Ti2NiGe2 in C2/m, monoclinic by PBEsol → density of states within about 0.2 eV of the Fermi level 0.669 states/eV per atom
UAs2 in Pnma by r²SCAN+SOC → density of states within about 0.4 eV of the Fermi level 0.804 states/eV per atom, largest spin moment on one atom 1.907 μB, largest orbital moment on one atom, in size 1.166 μB [experimental value: UAs2 (P4/nmm): ordered moment 1.61 μB (for U, neutron diffraction)]